formula	space group	case	functional	remark	result
fluorite-type nickel disilicide	-	migration of the Si interstitial, path: the easiest	r²SCAN on a learned potential's paths	-	migration barrier 0.62 eV
Ca6MgAl	I4/mmm	(103) surface, ending in half a plane of Mg over Ca	r2SCAN	-	work function Φ 2.77 eV
MgRu2O6	P42/mnm	(100) surface, ending in 2 O over O	r2SCAN	-	specific surface energy 1.25 J/m2
diamond cubic silicon	Fd-3m	Au at a substitutional site paired with interstitial vanadium	r2SCAN	-	double donor level (2+/+) above Ev -0.13 eV; donor level (+/0) above Ev 0.13 eV; acceptor level (0/-) above Ev 0.58 eV
MgCdSn2As4	I-4	As vacancy, in the growth that favours it most	r²SCAN+rVV10 with HSE06 band edges	further charges may be stable	formation energy with the Fermi level at midgap 1.72 eV
LuVₓRh₁₋ₓO₃ (x = 0.75)	Pnma	random-alloy phase	r²SCAN+U	-	volume 11.0 Å3/atom
Sc5Se7	C2/m	(001) surface, ending in Sc over Se	r2SCAN	-	work function Φ 4.09 eV
Sr₂Bi₂O₅	P2₁/m	Cl on the O site, Wyck. 4f, x/a = 0.19, y/b = 0.51, z/c = 0.93	r²SCAN with HSE06 band edges	-	no. of unpaired e⁻ (charge +1) 0.00; no. of unpaired e⁻ (charge 0) 1; no. of unpaired e⁻ (charge -1) 0.00
Sr₃SnS₄(001) slab	I4/mmm	terminated by Sr₂S₂ over SrSnS₂, from the bulk band edges	r²SCAN+rVV10	-	VBM depth below vacuum 3.04 eV
As2Se2S	C2/m	Se vacancy, site 4i at 0.48 0 0.72, in the growth that favours it most	r²SCAN+rVV10 with HSE06 band edges	further charges may be stable	E_form at the VBM (q = +2) 0.00 eV; E_form at the VBM (q = +1) 0.69 eV; E_form at the VBM (q = 0) 1.18 eV; E_form at the VBM (q = -1) 1.96 eV; E_form at the VBM (q = -2) 2.18 eV
Ba₂TaMoO₆(100) slab	Fm-3m	terminated by TaMoO₄ over Ba₂O₂, from the bulk band edges	r²SCAN+U	-	VBM depth below vacuum 4.32 eV
wurtzite gallium(III) nitride	-	V(Ga)-mediated La(Ga) diffusion, charge state -3	HSE06	-	migration barrier within the (0 0 1) plane 2.78 eV
Ba₂BN₂F	Pnma	interstitial H, at the allowed chemical potentials that minimize its formation energy	r²SCAN with HSE06 band edges	-	formation energy with the Fermi level at midgap 1.00 eV
Sc₄RuCu₂Ga	R-3m	-	r2SCAN	-	ΔHf -0.49 eV/atom
ScPdGa	Pnma	neutral Ga monovacancy, under gallium-rich conditions	r2SCAN	-	energy of formation 2.09 eV
ordered MoSe₁.₅S₀.₅	P3m1	Se-on-Mo antisite defect, Wyck. 1b, frac. coords. 1/3 2/3 0.49	r²SCAN+rVV10 with HSE06 band edges	further charges may be stable	zero-phonon energy for hole capture at a centre of charge -1 0.76 eV; E_rel (h⁺ capture at q = -1) 0.04 eV; emission peak energy for radiative hole capture in charge state -1 0.73 eV; emission linewidth at 300 K for hole capture by the -1 charge state 0.10 eV
Mn₂SnBr₆	C2/m	-	r²SCAN+U+rVV10	-	hull distance 30 meV per atom; ρ_calc 4.44 g cm⁻³; heat of formation with spin-orbit effects included -1.080 eV/atom
β-silicon nitride	-	migration of the H interstitial, charge state -1	r2SCAN	-	ΔEm ([0 0 1] direction) 0.72 eV; upper bound on the 3D migration barrier 2.05 eV
tetragonal lanthanum vanadate	I4₁/amd	interstitial H	r²SCAN with HSE06 band edges	-	emission linewidth at 300 K for hole capture by the 0 charge state 0.75 eV
NbP2S8	P-4n2	(001) surface, ending in S over 2 S, P and S, from the bulk band edges	r2SCAN	-	conduction band minimum below the vacuum level 4.01 eV
BiHfSbO₆(10-12) slab	P-31c	terminated by 2 O over O	r2SCAN	-	Δz of surface O (positive away from the slab center) -0.06 Å
ZnMo₂O₄(110) slab	Fd-3m	terminated by a half-occupied layer of MoO₂ over ZnMoO₂, MoO₂ and ZnMoO₂	r²SCAN+U	-	energy of filled surface states above the top of the valence band 0.49 eV; empty surface state depth below EC 1.16 eV; azimuthally averaged tensile surface stress -0.3 N/m
NdRu₂Ge₂(101) slab	I4/mmm	terminated by a half-occupied layer of Nd over Ru	r2SCAN	-	specific surface energy 2.04 J/m2
BaSn3O4	P-62c	(21-30) surface, ending in Sn over Sn, 2 O (out of Sn2O2), BaO (out of BaSnO), BaO, Sn, Sn, SnO2 (out of Sn2O2) and 2 O, from the bulk band edges	HSE06	-	VBM depth below vacuum 5.11 eV